Computed values

At the PBEsol ΔSCF on r2SCAN geometries level, a pair made of Al incorporated on the Zr sublattice and Cl incorporated on the O sublattice (Al_Zr–Cl_O) in baddeleyite (zirconium(IV) oxide) (charge 0, on the O site with 3 Zr at 2.05 to 2.16 Å, atom: Cl with 1 Al at 2.30 Å, 2 Zr at 2.50 to 2.53 Å and 7 O at 2.71 to 2.96 Å, part of the defect) (remark: such values missed their lab check, which had only other elements) shows a Cl 2p core-level binding energy shift relative to substitutional Cl on the O site in charge state +1 of -0.38 eV.